Simulation summary

[transition-state theory on HSE06-D3(BJ)//r2SCAN+rVV10] amorphous SiO2 with 4.1 OH groups per square nanometer, reaction O-H* + O-SnCl3* → (O)2SnCl2* + HCl (later ligand exchange; following O-H* + SnCl4 → O-SnCl3* + HCl; the grafted Sn is bonded to one O and one OH of the surface), 1.45 nm² supercell (remark: r2SCAN+rVV10 missed its lab check on barriers; one patch of a glass that a learned potential made): decadic logarithm of the kinetic constant for passing over the barrier, k in s⁻¹, at 100 °C = 1.3, decadic logarithm of the kinetic constant for passing over the barrier, k in s⁻¹, at 200 °C = 3.6, decadic logarithm of the kinetic constant for passing over the barrier, k in s⁻¹, at 300 °C = 5.1, decadic logarithm of the kinetic constant for passing over the barrier, k in s⁻¹, at 400 °C = 6.1